First-principles data

Compound	Case	Functional	Remark	Result
gas-phase reaction NbO(OH)2⁻ → NbO(OH)⁻ + OH	-	ωB97M-V//ωB97X-D3(BJ)	not checked against measurements; a ground state's spin is unsure	dissociation energy at 0 K 5.23 eV
gas-phase reaction BMe2(NMe2) → BMe2 + NMe2	-	a collision-limit estimate on ωB97M-V//PBE0-D3(BJ)	not checked against measurements	log10 of an upper bound on the high-pressure rate constant in s⁻¹ (200 °C) -37.0; log10 of an upper bound on the high-pressure rate constant in s⁻¹ (300 °C) -27.1; log10 of an upper bound on the high-pressure rate constant in s⁻¹ (400 °C) -20.1
Si(110) with adsorbed H covering the rest of the surface	band of the symmetric Si-H stretch of SiH2 bonded to Cl and Ge (one mode per cell) at the reacting site after the step SiH2Cl2(g) → SiH2Cl* + Cl* (at two bonded surface atoms (bare Ge and bare Ge)), in-plane cell area of 1.3 nm²	rev-vdW-DF2	the product may have lower forms	harmonic wavenumber 2145 cm-1
amorphous 4:1:1 indium-gallium-zinc oxide	In atom (neighbours O at 2.04, 2.07, 2.10, 2.23 and 2.30 Å; nearest metal Ga at 3.26 Å; 2.69 Å from the defect) at interstitial H (charge 0; as H on metal; nearest metals In at 2.2 Å, In at 2.6 Å, Ga at 2.6 Å, In at 2.7 Å and In at 3.0 Å)	LAK on r2SCAN geometries	a learned potential made the glass; the structure isn't a minimum in HSE06; this form is never the stable one in HSE06	net s spin on the atom (in its PAW sphere) -0.002 electrons; net p spin on the atom (in its PAW sphere) -0.004 electrons; net d spin on the atom (in its PAW sphere) -0.001 electrons
single Ru atom adsorbed on Mg(0001)	-	r2SCAN+rVV10	the adatom is metastable, as it's lower once it enters or rearranges the surface; functionals disagree on its spin	distance to the nearest Mg atom (at its lowest site) 2.53 Å; height above the clean surface's outermost atom (at its lowest site) 1.53 Å; magnitude of its Hirshfeld spin moment (at its lowest site) 1.82 μB
amorphous 1:1:4 indium-gallium-zinc oxide	H atom (neighbours Zn at 1.73 Å (which has 4 O), Zn at 2.02 Å (5 O); nearest O at 2.45 and 2.50 Å) with the most spin in its sphere at interstitial H (charge 0; as H on metal; nearest metals Zn at 1.7 Å, Zn at 2.0 Å, Zn at 3.0 Å, Zn at 3.2 Å and In at 3.3 Å)	r²SCAN	a learned potential made the glass; the structure isn't a minimum in HSE06; this form is never the stable one in HSE06	isotropic ¹H hyperfine coupling 842 MHz; principal ¹H hyperfine value (smallest in size) 840 MHz; principal ¹H hyperfine value (middle in size) 841 MHz; principal ¹H hyperfine value (largest in size) 844 MHz
fluorinated m-HfO2(-111) with 18.3 F/nm²	ligand transfer F* + AlH(CH3)2 → H* + AlF(CH3)2, which hands H to a top Hf atom (originally bonded to 5 F and 3 O), surface area of 1.31 nm² per cell	transition-state theory on HSE06-D3(BJ)//r2SCAN+rVV10	r2SCAN+rVV10 missed its lab check on barriers; a lower path may exist; other bonds change too; the products lie above the transition state; the starting site has a lower form; the surface is metastable, as it has a lower form	log10 of the rate constant of crossing the barrier in s⁻¹ (from the adsorbed state, 150 °C) 0.0; log10 of the rate constant of crossing the barrier in s⁻¹ (from the adsorbed state, 250 °C) 2.4; log10 of the rate constant of crossing the barrier in s⁻¹ (from the adsorbed state, 350 °C) 4.1
gaseous YOBr	name: bromooxoyttrium	PBE0-D3(BJ)//ωB97X-D3(BJ)	not checked against measurements	vertical ionization energy 9.06 eV; adiabatic ionization energy 8.78 eV; vertical electron affinity 1.35 eV; adiabatic electron affinity 1.43 eV; anion vertical detachment energy 1.49 eV
dissociation of adsorbed CH2CHCH2 into adsorbed CH2CHCH and H on Rh(111)	-	harmonic transition-state theory on r2SCAN+rVV10//rev-vdW-DF2	the same calculation in rev-vdW-DF2 missed its lab check on barriers; the slab's lower magnetic state isn't used	log10 of the forward rate constant in s⁻¹ (200 °C) 8.6; log10 of the forward rate constant in s⁻¹ (300 °C) 9.3; log10 of the forward rate constant in s⁻¹ (400 °C) 9.7; log10 of the backward rate constant in s⁻¹ (300 °C, per site at unit coverages) 8.5
isolated neutral Cu–Hg diatomic system	lowest state found, referenced to the free atoms	scalar-relativistic ωB97M-V	not checked against measurements	interaction energy (1.4 Å apart) 32.11 eV; interaction energy (1.5 Å apart) 20.47 eV; interaction energy (1.6 Å apart) 12.92 eV; interaction energy (1.8 Å apart) 4.834 eV; interaction energy (2 Å apart) 1.480 eV; interaction energy (2.2 Å apart) 0.163 eV
clean (110) facet of W	reaction [C5H4N]* + Mo(PhEt)2 → [C5H4N]Mo(PhEt)* + PhEt (Mo(PhEt)2 = bis(ethylbenzene)molybdenum) at a full inhibitor layer of pyridine (bound by pyridine → C5H4N* + ½ H2; 4.7 per nm²), less one molecule per cell,, A = 1.48 nm² per cell	r2SCAN+rVV10	not checked against measurements; a spectator ligand has slipped on or left its metal; a structure isn't fully relaxed	reaction energy (from the separated reactants to the adsorbed products) -2.52 eV; reaction energy (from the separated reactants to the separated products) -1.87 eV
isolated slab of 10 cation layers cleaved from bulk rutile TiO2 (P42/mnm) along the (001) plane	2×2 lateral supercell (A = 84 Å²), top and bottom surfaces each carrying 2 H2O	PBEsol on r2SCAN+rVV10 geometries	not checked against measurements; sensitive to the arrangement of H	magnitude of the difference between its faces' vacuum levels 0.00 eV
amorphous InGaZnO4 of low density (5.24 g/cm³)	O atom (bonded to 2 In and 1 Ga at 1.95 to 2.16 Å), defect-free, quenched sample 7	r2SCAN with semicore states	such values missed their lab check; a learned potential made the glass	quadrupole coupling C_Q of ¹⁷O 4.95 MHz
near-interfacial N-centered dangling bond (back-bond atoms: 2 Si) in a nitrided-SiO2-on-Si(110) structure	in the silicon, 0.2 Å away from interface 2	HSE	one site in one model; one charge is only metastable; the defect moves or rebonds away from this site; this method failed its lab check	transition level above valence band of Si (0/-1) 1.39 eV
polar orthorhombic (Pca21) ZrO2 with N on 1.56% of the anion sites and F on 1.56% of the anion sites	Zr32O62NF periodic cell, no epitaxial constraint, relaxed lattice	r2SCAN+rVV10	-	effective coordination number of Zr 6.7; mean bond length of Zr 2.148 Å; effective coordination number of O 3.4; mean bond length of O 2.146 Å; effective coordination number of N 3.9; mean bond length of N 2.120 Å
cubic diamond (C)	point defect Fe_i, q = -1, 1 unpaired spin, without phonon-carrier scattering	PBEsol (partly with r2SCAN force constants) + T-matrix and Boltzmann transport	the same calculation in r2SCAN missed its lab check on dopants that give free carriers; leaves out scattering by the defect's spin or reorientation; rough, as its spin state depends on the k-points; sensitive to a small gap between the defect's levels	lattice thermal conductivity at 300 K (1e17 defects/cm³) 2280 W/(m K); lattice thermal conductivity at 300 K (1e18 defects/cm³) 2000 W/(m K); lattice thermal conductivity at 300 K (1e19 defects/cm³) 1070 W/(m K); lattice thermal conductivity at 300 K (1e20 defects/cm³) 296 W/(m K)